elementary step CH3CH2OH* → CH3CH2O* + H* on the Rh(111) surface precovered by 2.5 Me-amd nm⁻², 1.57 nm² cell, Me-amd: N,N'-dimethylacetamidinate by rev-vdW-DF2 → oxygen-hydrogen distance in the activated complex (bond being broken) 1.54 Å, ν_imag of the transition state (magnitude, slab frozen) 414 cm^-1, Bader charge on the adsorbate in the transition state (net) -0.35 e, ZPVE correction to the forward barrier height -0.21 eV
the reaction Ir(acac)* + H* → Ir* + Hacac* on Ir(211), Hacac: acetylacetone (enol), acac: acetylacetonate by rev-vdW-DF2 (remark: the saddle is only one stage's, and another may be higher; DFT didn't follow the whole path) → O-H bond length in the transition state (forming bond) 1.37 Å, ν_imag of the transition state (magnitude, slab frozen) 1167 cm^-1, Bader charge on the adsorbate in the transition state (net) -0.15 e